DFT results

Al1 Na1 Se2 [#12], neutral Al vacancy, pure-element reservoirs, 32-atom supercell
functional: DFT (PBEsol)
formation enthalpy: 4.53 eV

weberite-type Ca2Sb2O7, Ir incorporated on the Sb sublattice (site 1 of 2), substitution level 1/8
functional: optB88-vdW
net magnetic moment of the simulation cell (spin only): 2 Bohr magnetons
maximum site-projected spin moment: 1.120 Bohr magnetons